Calculated properties

Task: estimate the r2SCAN+U+rVV10 result for Mn12NiCl20F6 [P-3, trigonal].
Answer: magnetic moment 1.49 μB/atom

Task: estimate the r2SCAN result for beta-sodium trioxovanadate(V) [Pnma, orthorhombic].
Answer: magnetic moment 0.00 μB/atom

Q: What does PBE give for PdNa2Te [P63/mmc, hexagonal]?
A: The magnetic moment is 0.00 μB/atom.

Q: What does r2SCAN give for chalcostibite copper antimony disulphide [Pnma, orthorhombic]?
A: The magnetic moment is 0.00 μB/atom.

Task: estimate the r2SCAN result for Nb2ScYN4 [P-3m1, trigonal].
Answer: magnetic moment 0.00 μB/atom

Task: estimate the r2SCAN result for Mn3BiN [P-4m2].
Answer: magnetic moment 0.00 μB/atom

Task: estimate the r2SCAN+D4 result for NH4HPCl3 [C2/m, monoclinic].
Answer: magnetic moment 0.00 μB/atom

Q: What does r2SCAN+U+rVV10 give for Rb2MnF6 [P63mc] (remark: the magnetic order is undecided)?
A: The magnetic moment is 0.33 μB/atom.

Task: estimate the r2SCAN result for ZnK2SiTe4 [C2, monoclinic].
Answer: magnetic moment 0.00 μB/atom

Q: What does r2SCAN+U give for GaFeCa2O5F [Cc, monoclinic] (remark: the magnetic order is undecided)?
A: The magnetic moment is 0.00 μB/atom.

Q: What does r2SCAN0 give for BeCaLi2F6 [F222, orthorhombic]?
A: The magnetic moment is 0.00 μB/atom.

Task: estimate the r2SCAN result for ordered In0.5Al0.5Sb [I-42d, tetragonal].
Answer: magnetic moment 0.00 μB/atom